Computed values

When monoclinic Co2 La2 N1 P2 (space group C2/m) is calculated with r2SCAN, the average Bader volume of La is 20.4 Å^3, the average Bader volume of Co is 11.6 Å^3, the average Bader volume of P is 21.2 Å^3 and the average Bader volume of N is 12.0 Å^3.
We ran r2SCAN+rVV10 on monoclinic Br1 Ce1 Cl4 Na1 (space group C2/m) and found that its average Bader volume of Na is 9.9 Å^3, its average Bader volume of Ce is 18.4 Å^3, its average Bader volume of Br is 36.8 Å^3 and its average Bader volume of Cl is 36.2 Å^3.
We ran r2SCAN on cubic N1 Sn2 Ti6 (space group Fm-3m) and found that its average Bader volume of Ti is 12.7 Å^3, its average Bader volume of Sn is 28.3 Å^3 and its average Bader volume of N is 12.1 Å^3.
When orthorhombic Ga2 Mg6 Zn1 (space group Immm) is calculated with r2SCAN, the average Bader volume of Mg is 8.8 Å^3, the average Bader volume of Zn is 47.3 Å^3 and the average Bader volume of Ga is 50.1 Å^3.
We ran r2SCAN+rVV10 on hexagonal Ca2 I1 Os2 (space group P63/mmc) and found that its average Bader volume of Ca is 14.6 Å^3, its average Bader volume of Os is 28.2 Å^3 and its average Bader volume of I is 46.1 Å^3.
We ran r2SCAN on CaYSi2 (space group Cmcm) and found that its average Bader volume of Ca is 15.5 Å^3, its average Bader volume of Y is 19.0 Å^3 and its average Bader volume of Si is 28.9 Å^3.
When ThV2O7·2H2O (space group P-1) is calculated with r2SCAN, the average Bader volume of Th is 16.8 Å^3, the average Bader volume of V is 7.7 Å^3, the average Bader volume of O is 16.6 Å^3 and the average Bader volume of H is 1.8 Å^3.
When orthorhombic Hf1 Mo1 Si1 (space group Pnma) is calculated with r2SCAN, the average Bader volume of Hf is 14.0 Å^3, the average Bader volume of Mo is 17.5 Å^3 and the average Bader volume of Si is 17.9 Å^3.
When orthorhombic Ba1 Ni1 Zn1 (space group Pnma) is calculated with r2SCAN, the average Bader volume of Ba is 31.5 Å^3, the average Bader volume of Ni is 21.0 Å^3 and the average Bader volume of Zn is 27.5 Å^3.
We ran r2SCAN on orthorhombic Cr1 Ru3 V4 (space group Pmmm) and found that its average Bader volume of V is 9.8 Å^3, its average Bader volume of Cr is 12.9 Å^3 and its average Bader volume of Ru is 17.9 Å^3.
We ran r2SCAN on CaSc4Ni5 (space group P4/mmm) and found that its average Bader volume of Ca is 13.9 Å^3, its average Bader volume of Sc is 10.8 Å^3 and its average Bader volume of Ni is 21.2 Å^3.
We ran r2SCAN+rVV10 on triclinic C10H16Br2N2Ni (space group P-1) and found that its average Bader volume of N is 10.9 Å^3, its average Bader volume of H is 6.5 Å^3, its average Bader volume of Ni is 11.2 Å^3, its average Bader volume of C is 9.3 Å^3 and its average Bader volume of Br is 36.9 Å^3.
When tetragonal Ge1 Ni4 Sb3 Y2 (space group P-4m2) is calculated with r2SCAN, the average Bader volume of Y is 16.1 Å^3, the average Bader volume of Ni is 15.1 Å^3, the average Bader volume of Ge is 18.6 Å^3 and the average Bader volume of Sb is 23.8 Å^3.
When monoclinic Ge1 Y2 Zn1 (space group P21/m) is calculated with r2SCAN, the average Bader volume of Y is 17.8 Å^3, the average Bader volume of Zn is 26.7 Å^3 and the average Bader volume of Ge is 31.0 Å^3.
When tetragonal In2 La1 Rh2 (space group P4/nmm) is calculated with r2SCAN, the average Bader volume of La is 23.2 Å^3, the average Bader volume of Rh is 23.5 Å^3 and the average Bader volume of In is 20.2 Å^3.
We ran r2SCAN on monoclinic Ba2 La3 N6 Np1 (space group C2/m) and found that its average Bader volume of Ba is 24.7 Å^3, its average Bader volume of La is 22.0 Å^3, its average Bader volume of Np is 16.0 Å^3 and its average Bader volume of N is 16.2 Å^3.